Calculations on LaAuSb2 (P4/nmm) with DFT-PBEsol yield a speed of sound for longitudinal waves of 3.52 km/s, a shear wave velocity of 1.85 km/s and a θ$_{Debye}$ of 208 K. Calculations on bcc K with revTPSS yield a speed of sound for longitudinal waves of 2.43 km/s, a shear wave velocity of 1.22 km/s and a θ$_{Debye}$ of 90.2 K. In the lab, it shows a longitudinal speed of sound of 2600 m/s, or 2.6 km/s (bcc, 293 K), a transverse speed of sound of 1.22 km/s (293 K) and a Debye temperature of 91 K (bcc). Calculations on Li (Im-3m) with SCAN yield a speed of sound for longitudinal waves of 5.83 km/s, a shear wave velocity of 2.73 km/s and a θ$_{Debye}$ of 280 K. Experiment gives it a longitudinal speed of sound of 6030 m/s, or 6.03 km/s, a transverse speed of sound of 2820 m/s (at 12 MHz) and a Debye temperature of 352 K. Calculations on B1 ClLi with SCAN yield a speed of sound for longitudinal waves of 5.65 km/s, a shear wave velocity of 3.38 km/s and a θ$_{Debye}$ of 436 K. Measurements on it find a longitudinal speed of sound of 5.273 km/s (rock salt, 295 K, Hill average of measured single-crystal constants, ultrasonic pulse), a transverse speed of sound of 3.052 km/s (rock salt, 295 K, Hill average of single-crystal constants, ultrasonic pulse) and a Debye temperature of 422 K (calorimetric, low-temperature limit). Calculations on cubic Laves phase Cu$_2$Mg with RPBE yield a speed of sound for longitudinal waves of 4.85 km/s, a shear wave velocity of 2.53 km/s and a θ$_{Debye}$ of 340 K. In experiments on it, the Debye temperature is 336 K (C15, from elastic constants). With SCAN, we obtain for LiF (Fm-3m) a speed of sound for longitudinal waves of 7.59 km/s, a shear wave velocity of 4.63 km/s and a θ$_{Debye}$ of 764 K. Experimentally, LiF (Fm-3m) has a longitudinal speed of sound of 7.2 km/s (298 K), a transverse speed of sound of 4.29 km/s (298 K) and a Debye temperature of 730 K (approximate, at or below 40 K).